Formula & Symmetry & Case & Method & Formation enthalpy [eV] \\
\hline
Cs4HfZrI12 & R-3m & neutral I vacancy (next to 1 Zr), 36-atom simulation cell, with respect to the elemental phases & DFT (PBEsol) & 2.40 \\